Calculations on a F_O center in alpha-aluminium oxide (space group #167) (charge +1, C2 symmetry, atom: the defect's F, with 4 Al as neighbours) with RPBE at r²SCAN's lattice yield an Einstein wavenumber ν̃_E in the stiffest direction with the remaining atoms held fixed of 418 cm-1.
Calculations on bond cleavage in CH3C(CH2)2NH2* yielding CH3C(CH)(CH2)NH2* and H* on the Mo/N-terminated (001) facet of β-phase Mo2N with r²SCAN+rVV10//rev-vdW-DF2 (remark: the same calculation in rev-vdW-DF2 missed its lab check) yield an activation barrier relative to the adsorbed reactant of 0.67 eV.
With LAK on r²SCAN geometries, we obtain for an In atom (with a share of the trapped electrons; neighbours O at 2.14, 2.21, 2.23 and 2.29 Å; nearest metal Zn at 2.57 Å; 1.68 Å from the defect) at an O vacancy (charge 0; the missing O was bonded to 3 In and 1 Zn; nearest metals In at 1.7 Å, Zn at 2.0 Å, In at 2.5 Å, In at 2.9 Å and In at 2.9 Å) in low-density a-InGaZnO4 (ρ = 5.53 g/cm³) (remark: such values missed their lab check, which had only other elements; a learned potential made the glass) a C_Q(¹¹⁵In) of -200 MHz and an EFG asymmetry parameter η of 0.77.
Calculations on CaIr2Ge2 (space group I4/mmm) (r2SCAN structure) with PBEsol + Boltzmann transport with a constant mean free path (remark: the same calculation in r2SCAN missed its lab check) yield a Hall carrier density at 295 K from the absolute value of the average Hall coefficient of 13.5 ×10²² cm⁻³ and a μH/λ at 295 K (mean free path λ in nm) of 0.244 cm²/Vs.
Calculations on a Br atom (bonded to 3 Ru of the surface) of reacted HBr (split into Br (on Ru) and H (on Ru)) on Ru(0001), with a quarter layer of O in hcp hollows (2×2) (coverage 0.99 per nm²) with RPBE ΔSCF on r²SCAN+rVV10 geometries (remark: not checked against measurements; other products may be lower) yield a ΔBE(Br 3d5/2) vs. Br bonded to H in HBr(g) (adsorbate-free surface work function Φ added) of -3.13 eV.
With a collision-limit estimate on r²SCAN-D4//PBE0-D3(BJ), we obtain for the gas-phase reaction InF3(NH3) → InF3 + NH3 (remark: not checked against measurements) an upper limit of log10 k∞ (k∞ in s⁻¹) at 200 °C of 1.5, an upper limit of log10 k∞ (k∞ in s⁻¹) at 300 °C of 4.2 and an upper limit of log10 k∞ (k∞ in s⁻¹) at 400 °C of 6.1.
With ωB97M-V//ωB97X-D3(BJ), we obtain for the gas-phase reaction Al(CH3CH(CH3)O)(CH3)2 + Si(OOH)(OSiH3)3 → Al(OOSi(OSiH3)3)(CH3CH(CH3)O)(CH3) + CH4 (second reactant: a molecular model of a hydroperoxide; surface modeled: silica) (remark: another of the model's groups binds in the highest saddle, which may lie too low) a transmission coefficient κ (Eckart tunneling, highest TS, 100 °C) of 1, a transmission coefficient κ (Eckart tunneling, highest TS, 200 °C) of 1, a transmission coefficient κ (Eckart tunneling, highest TS, 300 °C) of 1 and a transmission coefficient κ (Eckart tunneling, highest TS, 400 °C) of 1.
Calculations on gaseous AlMe(OAc) (name: (acetato)(methyl)aluminium) with binary-encounter-Bethe (BEB) theory on Hartree-Fock orbitals with an ωB97M-V threshold (remark: not checked against measurements) yield a 8 eV total electron ionisation (EI) cross-section of 0.273 Å², a 10 eV total electron ionisation (EI) cross-section of 0.744 Å², a 12 eV total electron ionisation (EI) cross-section of 1.17 Å², a 15 eV total electron ionisation (EI) cross-section of 2.06 Å², a 20 eV total electron ionisation (EI) cross-section of 4.47 Å² and a 30 eV total electron ionisation (EI) cross-section of 8.33 Å².